{"formula": "Ac2Br2SSe", "sg": "P-4m2", "xc": "PET-OMat-S (machine-learned potential)", "V/N [Å^3/atom]": 33.5}
{"formula": "MgTiZr2", "sg": "P4/mmm", "xc": "EAM (force field)", "arithmetic mean of the Voigt and Reuss shear moduli [GPa]": 32.83, "Young's modulus (Voigt–Reuss–Hill average) [GPa]": 88.93, "elastic tensor component C11 [GPa]": 167.6, "elastic tensor component C12 [GPa]": 54.20, "elastic tensor component C13 [GPa]": 87.33, "elastic tensor component C33 [GPa]": 124.5}